bare Ni(111) slab, surface Ni atom (bonded to 9 Ni, and to Mo of the adsorbate; level with the adsorbate-free surface's top heavy atom) beside the adsorbed product of the step MoO2Cl2 → MoO2Cl* + Cl*, coverage 1.20 per nm² / r²SCAN on r²SCAN+rVV10 geometries (remark: the product may have lower forms) / Bader atomic charge q(Ni) in the electronic ground state: -0.25 e / Ni Bader charge (core-hole state, incl. hole charge): -0.05 e / site-resolved Ni spin moment in the electronic ground state: 0.40 μ_B / on-site spin magnetic moment μs of Ni (XPS final state, with core hole): -0.02 μ_B